Calculated properties

At the DFT-r2SCAN level, GdCoSi₃ [I4mm] shows a log-log slope of magnetic moment versus volume of 0.02 and a bulk modulus B of 129 GPa.
According to r2SCAN+rVV10, Ba6GaSb2 [P-62m] has a log-log slope of magnetic moment versus volume of 3.27 and a bulk modulus B of 22.6 GPa.
At the DFT-r2SCAN level, BaCo₂Ge₂ [I4/mmm] shows a log-log slope of magnetic moment versus volume of 1.64 and a bulk modulus B of 56.7 GPa.
At the DFT-r2SCAN level, Cu₃OF₅ [P1] shows a log-log slope of magnetic moment versus volume of 0.26 and a bulk modulus B of 93.8 GPa.
At the DFT-r2SCAN level, Ni₃Rh₄Ir₂ [C2/m] shows a log-log slope of magnetic moment versus volume of 3.84 and a bulk modulus B of 261 GPa.
At the DFT-r2SCAN level, Mn₃Ni₃Sn₂ [R3m] shows a log-log slope of magnetic moment versus volume of 0.56 and a bulk modulus B of 127 GPa.
At the r2SCAN+U level, Ag₇FeF₁₂ [R3̄] shows a log-log slope of magnetic moment versus volume of 0.02 and a bulk modulus B of 55.0 GPa.
According to r2SCAN+rVV10, Ca₂FeRuB₂ [P4̄m2] has a log-log slope of magnetic moment versus volume of -0.98 and a bulk modulus B of 41.8 GPa.
At the DFT-r2SCAN level, CaMn3P2 [C2/m] shows a log-log slope of magnetic moment versus volume of 0.74 and a bulk modulus B of 46.3 GPa.
According to DFT-r2SCAN, Cr₂PdC [R3m] has a log-log slope of magnetic moment versus volume of 1.25 and a bulk modulus B of 155 GPa.
At the DFT-r2SCAN level, ZrMoCr [Imma] shows a log-log slope of magnetic moment versus volume of 2.59 and a bulk modulus B of 146 GPa.
According to DFT-r2SCAN, MnCo₂ [I4/mmm] has a log-log slope of magnetic moment versus volume of 0.38 and a bulk modulus B of 177 GPa.